According to HSE06 (partly with r2SCAN force constants) + T-matrix and Boltzmann transport, B on In's site in bixbyite In2O3 in Ia-3 (C2-symmetric In site, charge +2, B relaxed off the site, no free-carrier scattering, 1e20 defects/cm³) (remark: the same calculation in r2SCAN missed its lab check on dopants that give free carriers; the defect's scattering is probably a little low) has an average inverse relaxation time for phonon-defect scattering at 0.5 THz (force-constant change ΔK only) of 0.13 ns⁻¹, an average inverse relaxation time for phonon-defect scattering at 1 THz (force-constant change ΔK only) of 2.4 ns⁻¹, an average inverse relaxation time for phonon-defect scattering at 1.5 THz (force-constant change ΔK only) of 16 ns⁻¹, an average inverse relaxation time for phonon-defect scattering at 2 THz (force-constant change ΔK only) of 66 ns⁻¹, an average inverse relaxation time for phonon-defect scattering at 3 THz (force-constant change ΔK only) of 140 ns⁻¹ and an average inverse relaxation time for phonon-defect scattering at 4 THz (force-constant change ΔK only) of 130 ns⁻¹. At the PBEsol (partly with r2SCAN force constants) + T-matrix and Boltzmann transport level, the Bi<sub>Ga</sub> defect in beta-gallium sesquioxide (octahedral Ga site, neutral charge state, defect concentration 1 × 10²⁰ cm⁻³) (remark: the same calculation in r2SCAN missed its lab check) shows an average inverse relaxation time for phonon-defect scattering at 1.5 THz (force-constant change ΔK only) of 12 ns⁻¹, an average inverse relaxation time for phonon-defect scattering at 2 THz (force-constant change ΔK only) of 110 ns⁻¹, an average inverse relaxation time for phonon-defect scattering at 3 THz (force-constant change ΔK only) of 76 ns⁻¹, an average inverse relaxation time for phonon-defect scattering at 4 THz (force-constant change ΔK only) of 78 ns⁻¹ and an average inverse relaxation time for phonon-defect scattering at 6 THz (force-constant change ΔK only) of 65 ns⁻¹. At the r2SCAN + T-matrix and Boltzmann transport level, the Rh<sub>C</sub> defect in 4H-carborundum (4H polytype, C k site, charge state -1, Rh relaxed off-site, free-carrier scattering neglected, defect concentration 1×10²⁰ cm⁻³) (remark: this method missed its lab check on dopants that give free carriers; the defect's scattering is probably a little low) shows an average inverse relaxation time for phonon-defect scattering at 2 THz (force-constant change ΔK only) of 0.18 ns⁻¹, an average inverse relaxation time for phonon-defect scattering at 3 THz (force-constant change ΔK only) of 1.0 ns⁻¹, an average inverse relaxation time for phonon-defect scattering at 4 THz (force-constant change ΔK only) of 3.9 ns⁻¹, an average inverse relaxation time for phonon-defect scattering at 6 THz (force-constant change ΔK only) of 36 ns⁻¹, an average inverse relaxation time for phonon-defect scattering at 8 THz (force-constant change ΔK only) of 140 ns⁻¹ and an average inverse relaxation time for phonon-defect scattering at 12 THz (force-constant change ΔK only) of 110 ns⁻¹.